Q: What does r²SCAN+rVV10 give for CuSeS in P2_13?
A: The median-to-maximum ratio of the plasma frequencies along the three principal axes is 1, the solar absorptivity of a planar surface is 56 %, the luminous transmittance in daylight (10 nm film) is 63 %, the negative of the ratio of the real to the imaginary part of the permittivity at 633 nm is 0.00, the R at 633 nm is 12 % and the polarization-dependent reflectance difference (633 nm) is 0 points.

Q: What does DFT-r2SCAN give for the (11-1) face of ScTiO2(BO3) in Cc?
A: The E_surf is 1.21 J/m^2.

Task: estimate the DFT-r2SCAN result for the (0001) face of CaCu2Si in P6_3/mmc.
Answer: E_surf 1.00 J/m^2

Q: What does DFT-r2SCAN give for Y2Zr2N3 in C2/m?
A: The volume is 15.5 A^3/atom.